Q: What does r²SCAN give for K5AuO2Se [P4/mmm] (remark: doubtful)?
A: The hole mass (harmonic mean over directions) is 2.276 m_e.

Task: estimate the PET-OMAD-S (machine-learned potential) result for LaInCu2O4 [P2/m].
Answer: volume 15.7 Å³ per atom

Q: What does rVV10 give for Pb3Bi2Te6 (lead bismuth telluride) [No. 166]?
A: The electron effective mass is 0.14 electron masses.

Q: What does DFT-LDA give for Li2AgBiBr6 [R3] (+3% biaxial strain in the (0001) plane, other dimensions held)?
A: The energy relative to the unstrained cell is 8.808 meV/atom and the mean in-plane stress, positive in tension is 1.755 GPa.